Relaxed structures from a DFT study of Zn on Cu's site next to interstitial H in Cu2O (Pn-3m)

They can include metastable forms and reference structures, such as a clean host or a free molecule. Learned potentials proposed many of the starting structures, and made any amorphous part.

A periodic cell (Cu79HO40Zn), relaxed in r2SCAN:
121
Lattice="-8.4939 4.2469 8.4939 8.4939 -8.4939 4.2469 8.4939 4.2469 8.4939" pbc="T T T"
Cu 1.025 -1.084 1.065
O 2.084 -2.144 2.126
Cu 3.128 -1.107 3.222
Cu 1.094 1.093 3.194
O -0.004 0.055 4.235
O 4.203 -4.243 4.301
O 4.179 -0.084 4.327
Cu 7.434 -7.438 5.3
Cu 5.31 -5.301 5.317
Cu 7.454 -3.222 5.325
Cu 1.012 -1.035 5.329
Cu -1.059 1.144 5.283
Cu 3.163 1.061 5.335
Cu 3.126 -3.178 5.352
Cu 5.296 -1.113 5.36
O 6.336 2.099 6.332
O 6.412 -6.342 6.359
O 2.058 -2.11 6.408
O 6.416 -2.141 6.391
O -2.134 2.19 6.356
O 2.139 2.191 6.351
Cu 7.457 -5.271 7.429
Cu 1.015 -3.229 7.436
Cu 5.316 -3.198 7.416
Cu 9.595 -3.154 7.412
Cu 5.308 1.034 7.421
Cu -3.197 1.136 7.435
Cu -5.322 3.17 7.427
Cu -1.018 3.207 7.398
Cu 3.23 3.225 7.41
Cu 7.392 3.151 7.411
Cu 3.176 -1.089 7.455
Cu 7.442 -1.057 7.459
Cu -1.003 -0.827 7.471
Cu 1.132 1.125 7.459
O 4.218 -4.273 8.422
O 8.505 -4.181 8.478
O 4.286 -0.052 8.497
O 8.459 0.031 8.534
O -4.25 4.23 8.479
O 0.11 4.205 8.451
O 8.451 4.202 8.488
O 0.131 0.075 8.586
Cu 5.293 -5.279 9.519
Cu 9.567 -5.25 9.533
Cu 3.177 -3.241 9.527
Cu 11.721 -3.152 9.525
Cu -3.214 3.135 9.544
Cu 1.118 3.122 9.543
Cu 7.463 -3.14 9.581
Cu 1.119 -1.09 9.598
Cu 5.344 -1.083 9.593
Cu 9.555 -1.028 9.562
Cu 3.22 0.995 9.566
Cu -1.027 1.065 9.612
Cu 7.391 1.084 9.601
Cu 5.307 3.192 9.569
O 2.135 -2.212 10.634
O 10.649 -2.093 10.582
O 2.125 2.025 10.623
O -2.169 2.075 10.632
O 6.414 -2.106 10.688
O 6.32 2.128 10.675
Cu 9.619 -3.176 11.648
Cu 13.839 -3.174 11.641
Cu 3.149 3.155 11.637
Cu 5.285 5.357 11.615
Cu 1.046 -3.254 11.681
Cu 5.329 -3.222 11.668
Cu 3.212 -1.176 11.703
Cu -1.047 -1.105 11.665
Cu 7.465 -1.009 11.725
Cu 11.673 -1.046 11.689
Cu -3.225 1.031 11.709
Cu 1.063 0.986 11.705
Cu 5.264 1.013 11.694
Cu 9.519 1.074 11.714
Cu -1.084 3.109 11.702
Cu 7.403 3.202 11.719
Cu -3.241 5.117 11.683
Cu 1.007 5.268 11.656
O 4.154 4.321 12.628
O 12.787 -4.221 12.729
O -0.013 4.18 12.746
O 0 -0.071 12.768
O 4.288 -0.139 12.775
O 8.443 0.088 12.827
Cu 7.445 -3.355 13.765
Cu 3.179 -3.229 13.811
Cu 11.674 -3.187 13.771
Cu 1.1 -1.096 13.827
Cu 9.515 -1.039 13.814
Cu 3.206 1.003 13.764
Cu 7.46 1.36 13.814
Cu 1.085 3.149 13.793
Cu 5.274 3.419 13.759
Cu -1.085 5.278 13.771
Cu 3.121 5.333 13.759
Zn 5.556 -0.765 14.055
O 6.311 -2.393 14.82
O 10.561 -2.167 14.825
O 2.192 2.112 14.829
O 2.2 -2.113 14.896
O 6.371 2.5 14.873
O 2.091 6.36 14.877
H 6.502 0.132 15.004
Cu 11.633 -1.095 15.873
Cu 3.238 3.19 15.901
Cu 1.031 5.312 15.948
Cu 7.467 -1.379 15.97
Cu 3.226 -1.015 15.958
Cu 5.318 1.347 15.96
O 8.449 -0.102 16.936
O 4.32 0.082 16.945
O 4.252 4.289 16.981
Cu 9.525 -1.094 18.041
Cu 5.314 -1.035 18.02
Cu 7.436 1.007 17.999
Cu 5.329 3.195 18.006
Cu 3.168 5.312 18.052
O 6.402 2.116 19.048

A periodic cell (Cu79HO40Zn, charge -1, net moment 1 μB), relaxed in r2SCAN:
121
Lattice="-8.4939 4.2469 8.4939 8.4939 -8.4939 4.2469 8.4939 4.2469 8.4939" pbc="T T T"
Cu 1.026 -1.042 0.956
O 2.129 -1.982 2.095
Cu 3.194 -0.971 3.207
Cu 1.198 1.182 3.487
O 4.239 -4.179 4.17
O 4.33 -0.005 4.293
O -0.011 -0.069 4.402
Cu 7.308 -7.392 5.21
Cu 3.094 1.07 5.244
Cu 5.226 -5.266 5.279
Cu 7.596 -3.383 5.342
Cu 3.214 -3.17 5.315
Cu 5.4 -1.13 5.273
Cu 1.07 -1.12 5.428
Cu -1.094 1.014 5.404
O 6.348 2.114 6.227
O 6.452 -2.26 6.278
H 8.684 -7 6.4
O 6.221 -6.342 6.367
O -2.16 2.137 6.404
O 2.181 -2.164 6.456
O 2.095 2.048 6.526
Cu 7.407 3.181 7.29
Cu 5.348 -3.237 7.39
Cu 7.474 -1.175 7.361
Cu -3.237 1.066 7.446
Cu 5.312 1.098 7.352
Cu 7.318 -5.305 7.476
Cu 1.069 -3.219 7.479
Cu 9.527 -3.242 7.498
Cu -1.085 -1.114 7.475
Cu 3.232 -1.047 7.468
Cu -1.09 3.195 7.468
Cu 3.136 3.196 7.498
Cu -5.367 3.264 7.468
Cu 1.034 1.004 7.591
Zn 11.434 -5.662 7.66
O 8.511 -0.082 8.422
O 4.237 -4.225 8.487
O 4.277 0.081 8.471
O -0.004 4.239 8.531
O 8.462 -4.315 8.565
O -0.059 -0.076 8.602
Cu 7.523 1.114 9.406
Cu 5.372 3.365 9.417
Cu 11.681 -3.19 9.527
Cu 9.558 -1.115 9.533
Cu 5.341 -1.013 9.517
Cu 9.553 -5.42 9.599
Cu 5.296 -5.289 9.561
Cu 3.209 -3.161 9.581
Cu 7.416 -3.21 9.584
Cu -1.109 1.077 9.576
Cu 3.158 1.074 9.57
Cu 1.015 3.14 9.614
Cu -3.251 3.309 9.552
Cu 1.067 -1.083 9.658
O 6.558 2.343 10.376
O 10.621 -2.152 10.625
O 6.369 -2.1 10.603
O -2.15 2.227 10.563
O 2.202 -2.096 10.692
O 2.044 2.046 10.682
Cu 5.517 1.271 11.42
Cu 3.383 -0.925 11.528
Cu 7.476 -1.042 11.639
Cu 11.673 -1.033 11.638
Cu -3.199 1.144 11.616
Cu 9.604 1.137 11.632
Cu 1.08 -3.189 11.675
Cu 9.555 -3.2 11.704
Cu 5.27 -3.135 11.683
Cu 13.819 -3.072 11.665
Cu 3.122 3.105 11.743
Cu -1.044 3.183 11.68
Cu 7.502 3.229 11.682
Cu 1.059 5.247 11.724
Cu -3.162 5.317 11.659
Cu 5.199 5.32 11.671
Cu -0.932 -1.107 11.782
Cu 1.146 0.886 11.826
O 4.503 0.219 12.477
O 12.684 -4.122 12.68
O 8.568 0.03 12.675
O 4.213 4.208 12.748
O 4.139 -4.12 12.785
O 0.068 4.129 12.801
O 0.232 -0.271 12.934
Cu 3.421 -2.605 13.6
Cu 5.48 -0.912 13.597
Cu 3.322 1.052 13.701
Cu 7.412 -3.157 13.795
Cu 11.623 -3.125 13.804
Cu 9.55 -1.05 13.794
Cu 7.476 1.055 13.766
Cu 1.131 3.035 13.846
Cu 5.294 3.143 13.801
Cu -1.039 5.242 13.764
Cu 3.184 5.294 13.817
Cu 1.036 -1.604 14.277
O 2.892 -0.976 14.285
O 6.324 -2.066 14.803
O 6.389 2.088 14.848
O 10.548 -2.119 14.912
O 2.184 1.96 14.905
O 2.143 6.386 14.873
Cu 7.398 -1.041 15.89
Cu 5.271 1.035 15.872
Cu 3.178 3.121 15.933
Cu 1.083 5.275 15.895
Cu 11.639 -1.054 15.953
O 4.162 -0.025 16.895
O 8.45 -0.018 17.003
O 4.18 4.255 16.995
Cu 5.29 -1.028 17.946
Cu 3.161 5.391 18.037
Cu 9.542 -1.074 18.053
Cu 7.422 1.1 18.058
Cu 5.307 3.252 18.061
O 6.423 2.236 19.12
O 8.418 -0.007 21.13
